According to r²SCAN, Rb2HfH6 (Ama2) has a me* (DOS) of 1.3 m0, an electron effective density of states (Nc) at 300 K of 3.6e+19 cm⁻³, an energy separation between the two lowest conduction bands of 0.25 eV, a hole mass of 1.5 m0, a density-of-states mass md* for holes of 1.6 m0 and an effective density of states in the valence band at 300 K of 5e+19 cm⁻³.

According to r2SCAN+rVV10, Ba₃As₂S₈ (P-3m1) has a me* (DOS) of 0.42 m0, an electron effective density of states (Nc) at 300 K of 6.8e+18 cm⁻³, an energy separation between the two lowest conduction bands of 0.55 eV, a hole mass of 0.79 m0, a density-of-states mass md* for holes of 1.6 m0 and an effective density of states in the valence band at 300 K of 5.2e+19 cm⁻³.

At the r2SCAN+U+rVV10 level, Li2Mn2Cl7 (C2/m) shows a me* (DOS) of 1.2 m0, an electron effective density of states (Nc) at 300 K of 3.2e+19 cm⁻³, an energy of the next same-spin conduction band above the lowest conduction band of 0.02 eV, a hole mass of 1.6 m0, a density-of-states mass md* for holes of 2.7 m0 and an effective density of states in the valence band at 300 K of 1.1e+20 cm⁻³.

At the r2SCAN+U level, Mn₂NiNa₂O₆ (C2/m) shows a me* (DOS) of 3.3 m0, an electron effective density of states (Nc) at 300 K of 1.5e+20 cm⁻³, an energy of the next same-spin conduction band above the lowest conduction band of 0.23 eV, an opposite-spin CB edge relative to the overall CB minimum of 0.90 eV, a hole mass of 7.6 m0 and a density-of-states mass md* for holes of 6.7 m0.

At the r²SCAN level, Na₈CmO₆ (P-1) shows a me* (DOS) of 3.4 m0, an electron effective density of states (Nc) at 300 K of 1.6e+20 cm⁻³, an energy of the next same-spin conduction band above the lowest conduction band of 2.34 eV, an opposite-spin CB edge relative to the overall CB minimum of 2.06 eV, a hole mass of 6.3 m0 and a density-of-states mass md* for holes of 7.9 m0.

At the r2SCAN+rVV10 level, C10H14CoN8O2 (P-1) shows a me* (DOS) of 15 m0, an electron effective density of states (Nc) at 300 K of 1.5e+21 cm⁻³, an energy of the next same-spin conduction band above the lowest conduction band of 1.40 eV, a hole mass of 32 m0, a density-of-states mass md* for holes of 15 m0 and an effective density of states in the valence band at 300 K of 1.5e+21 cm⁻³.

At the r2SCAN+rVV10 level, C8H6ClNO3 (P43) shows a me* (DOS) of 2.7 m0, an electron effective density of states (Nc) at 300 K of 1.1e+20 cm⁻³, an energy separation between the two lowest conduction bands of 0.00 eV, a hole mass of 5.0 m0, a density-of-states mass md* for holes of 4.2 m0 and an effective density of states in the valence band at 300 K of 2.2e+20 cm⁻³.

According to r2SCAN+rVV10, UBi₂NaSe₆ (R3) has a me* (DOS) of 6.5 m0, an electron effective density of states (Nc) at 300 K of 4.2e+20 cm⁻³, an energy of the next same-spin conduction band above the lowest conduction band of 0.02 eV, an opposite-spin CB edge relative to the overall CB minimum of 0.45 eV, a hole mass of 0.69 m0 and a density-of-states mass md* for holes of 0.61 m0.

According to r²SCAN, AcN₂O₆Br (C2/c) has a me* (DOS) of 16 m0, an electron effective density of states (Nc) at 300 K of 1.6e+21 cm⁻³, an energy separation between the two lowest conduction bands of 0.00 eV, a hole mass of 10 m0, a density-of-states mass md* for holes of 15 m0 and an effective density of states in the valence band at 300 K of 1.4e+21 cm⁻³.

At the r²SCAN level, Sr₃SeO₆ (R-3) shows a me* (DOS) of 0.65 m0, an electron effective density of states (Nc) at 300 K of 1.3e+19 cm⁻³, an energy separation between the two lowest conduction bands of 2.25 eV, a hole mass of 4.2 m0, a density-of-states mass md* for holes of 11 m0 and an effective density of states in the valence band at 300 K of 8.6e+20 cm⁻³.

According to r2SCAN+rVV10, C18H15NO3 (P-1) has a me* (DOS) of 3.2 m0, an electron effective density of states (Nc) at 300 K of 1.4e+20 cm⁻³, an energy separation between the two lowest conduction bands of 0.15 eV, a hole mass of 5.2 m0, a density-of-states mass md* for holes of 5.0 m0 and an effective density of states in the valence band at 300 K of 2.8e+20 cm⁻³.

At the r2SCAN+rVV10 level, α-divanadium pentoxide (Pmmn) shows a me* (DOS) of 3.1 m0, an electron effective density of states (Nc) at 300 K of 1.4e+20 cm⁻³, an energy separation between the two lowest conduction bands of 0.00 eV, a hole mass of 2.6 m0, a density-of-states mass md* for holes of 5.5 m0 and an effective density of states in the valence band at 300 K of 3.2e+20 cm⁻³.

According to r²SCAN, Ca₃BCNBr₂ (Pnma) has a me* (DOS) of 1.1 m0, an electron effective density of states (Nc) at 300 K of 2.9e+19 cm⁻³, an energy separation between the two lowest conduction bands of 0.00 eV, a hole mass of 3.0 m0, a density-of-states mass md* for holes of 3.7 m0 and an effective density of states in the valence band at 300 K of 1.8e+20 cm⁻³.

At the r²SCAN level, Ca4Nb2O9 (P-1) shows a me* (DOS) of 2.7 m0, an electron effective density of states (Nc) at 300 K of 1.1e+20 cm⁻³, an energy separation between the two lowest conduction bands of 0.38 eV, a hole mass of 11 m0, a density-of-states mass md* for holes of 8.9 m0 and an effective density of states in the valence band at 300 K of 6.6e+20 cm⁻³.

At the r2SCAN+U level, VRaF₆ (C2/m) shows a me* (DOS) of 9.3 m0, an electron effective density of states (Nc) at 300 K of 7.1e+20 cm⁻³, an energy of the next same-spin conduction band above the lowest conduction band of 0.00 eV, an opposite-spin CB edge relative to the overall CB minimum of 0.72 eV, a hole mass of 18 m0 and a density-of-states mass md* for holes of 7.9 m0.

According to r2SCAN+U, CrCsP₂O₇ (P2₁/c) has a me* (DOS) of 5.8 m0, an electron effective density of states (Nc) at 300 K of 3.5e+20 cm⁻³, an energy of the next same-spin conduction band above the lowest conduction band of 0.00 eV, a hole mass of 7.6 m0, a density-of-states mass md* for holes of 13 m0 and an effective density of states in the valence band at 300 K of 1.2e+21 cm⁻³.

According to r²SCAN, Sr2Pb2Cu3CmO8 (P2/m) has a me* (DOS) of 1.5 m0, an electron effective density of states (Nc) at 300 K of 4.5e+19 cm⁻³, an energy of the next same-spin conduction band above the lowest conduction band of 0.00 eV, a hole mass of 0.95 m0, a density-of-states mass md* for holes of 2.5 m0 and an effective density of states in the valence band at 300 K of 9.8e+19 cm⁻³.

According to r²SCAN, Mn₂BaPN (Cmcm) has a me* (DOS) of 1.4 m0, an electron effective density of states (Nc) at 300 K of 4.1e+19 cm⁻³, an energy of the next same-spin conduction band above the lowest conduction band of 0.46 eV, a hole mass of 1.5 m0, a density-of-states mass md* for holes of 3.7 m0 and an effective density of states in the valence band at 300 K of 1.8e+20 cm⁻³.

At the r²SCAN level, Cs2NaSc3F12 (R-3m) shows a me* (DOS) of 11 m0, an electron effective density of states (Nc) at 300 K of 9.4e+20 cm⁻³, an energy separation between the two lowest conduction bands of 0.00 eV, a hole mass of 9.2 m0, a density-of-states mass md* for holes of 16 m0 and an effective density of states in the valence band at 300 K of 1.7e+21 cm⁻³.

According to r²SCAN, NaCuAl2Se4 (I-42m) has a me* (DOS) of 0.21 m0, an electron effective density of states (Nc) at 300 K of 2.4e+18 cm⁻³, an energy separation between the two lowest conduction bands of 0.80 eV, a hole mass of 1.9 m0, a density-of-states mass md* for holes of 7.1 m0 and an effective density of states in the valence band at 300 K of 4.7e+20 cm⁻³.

At the r²SCAN level, GaNd₃O₆ (Cmc2₁) shows a me* (DOS) of 0.49 m0, an electron effective density of states (Nc) at 300 K of 8.7e+18 cm⁻³, an energy separation between the two lowest conduction bands of 0.74 eV, a hole mass of 2.4 m0, a density-of-states mass md* for holes of 3.7 m0 and an effective density of states in the valence band at 300 K of 1.8e+20 cm⁻³.

According to r2SCAN+U, NaScVCl6 (P-31c) has a me* (DOS) of 15 m0, an electron effective density of states (Nc) at 300 K of 1.5e+21 cm⁻³, an energy of the next same-spin conduction band above the lowest conduction band of 0.00 eV, an opposite-spin CB edge relative to the overall CB minimum of 0.04 eV, a hole mass of 22 m0 and a density-of-states mass md* for holes of 18 m0.

At the r²SCAN level, Rb₃Ta₃O₁₂B₂ (P-62m) shows a me* (DOS) of 0.63 m0, an electron effective density of states (Nc) at 300 K of 1.3e+19 cm⁻³, an energy separation between the two lowest conduction bands of 0.41 eV, a hole mass of 5.1 m0, a density-of-states mass md* for holes of 11 m0 and an effective density of states in the valence band at 300 K of 9.4e+20 cm⁻³.

According to r2SCAN+rVV10, CuCs₅P₂ (P6₃/mmc) has a me* (DOS) of 0.39 m0, an electron effective density of states (Nc) at 300 K of 6.2e+18 cm⁻³, an energy separation between the two lowest conduction bands of 0.46 eV, a hole mass of 1.8 m0, a density-of-states mass md* for holes of 3.7 m0 and an effective density of states in the valence band at 300 K of 1.8e+20 cm⁻³.

According to r2SCAN+rVV10, Ba₂SiSe₃S (P2₁/m) has a me* (DOS) of 1.5 m0, an electron effective density of states (Nc) at 300 K of 4.6e+19 cm⁻³, an energy separation between the two lowest conduction bands of 0.15 eV, a hole mass of 0.64 m0, a density-of-states mass md* for holes of 2.2 m0 and an effective density of states in the valence band at 300 K of 8.2e+19 cm⁻³.

According to r2SCAN+rVV10, Rb₄OICl (Cmcm) has a me* (DOS) of 0.41 m0, an electron effective density of states (Nc) at 300 K of 6.6e+18 cm⁻³, an energy separation between the two lowest conduction bands of 1.37 eV, a hole mass of 1.5 m0, a density-of-states mass md* for holes of 5.7 m0 and an effective density of states in the valence band at 300 K of 3.4e+20 cm⁻³.

At the r2SCAN+rVV10 level, C₃H₃N₃O₂ (P2₁/c) shows a me* (DOS) of 5.0 m0, an electron effective density of states (Nc) at 300 K of 2.8e+20 cm⁻³, an energy separation between the two lowest conduction bands of 0.00 eV, a hole mass of 3.5 m0, a density-of-states mass md* for holes of 4.8 m0 and an effective density of states in the valence band at 300 K of 2.6e+20 cm⁻³.

According to r2SCAN+rVV10, OsCl₂F₂ (Cmmm) has a me* (DOS) of 4.7 m0, an electron effective density of states (Nc) at 300 K of 2.6e+20 cm⁻³, an energy of the next same-spin conduction band above the lowest conduction band of 0.12 eV, a hole mass of 1.4 m0, a density-of-states mass md* for holes of 5.9 m0 and an effective density of states in the valence band at 300 K of 3.6e+20 cm⁻³.

According to r²SCAN, low-temperature lawsonite CaAl₂Si₂O₇(OH)₂·H₂O (Pna2₁) has a me* (DOS) of 0.46 m0, an electron effective density of states (Nc) at 300 K of 7.9e+18 cm⁻³, an energy separation between the two lowest conduction bands of 0.79 eV, a hole mass of 3.3 m0, a density-of-states mass md* for holes of 5.0 m0 and an effective density of states in the valence band at 300 K of 2.8e+20 cm⁻³.

At the r2SCAN+rVV10 level, HfY₃K₃Se₈ (R-3m) shows a me* (DOS) of 0.69 m0, an electron effective density of states (Nc) at 300 K of 1.4e+19 cm⁻³, an energy separation between the two lowest conduction bands of 0.19 eV, a hole mass of 0.70 m0, a density-of-states mass md* for holes of 1.6 m0 and an effective density of states in the valence band at 300 K of 5.1e+19 cm⁻³.

At the r2SCAN+U level, VBiO₃ (P2₁/c) shows a me* (DOS) of 6.3 m0, an electron effective density of states (Nc) at 300 K of 4e+20 cm⁻³, an energy of the next same-spin conduction band above the lowest conduction band of 0.00 eV, a hole mass of 2.7 m0, a density-of-states mass md* for holes of 2.7 m0 and an effective density of states in the valence band at 300 K of 1.1e+20 cm⁻³.

At the r²SCAN level, Pu₂CaSe₄ (I-42d) shows a me* (DOS) of 10 m0, an electron effective density of states (Nc) at 300 K of 7.9e+20 cm⁻³, an energy of the next same-spin conduction band above the lowest conduction band of 0.00 eV, an opposite-spin CB edge relative to the overall CB minimum of 1.36 eV, a hole mass of 8.0 m0 and a density-of-states mass md* for holes of 6.4 m0.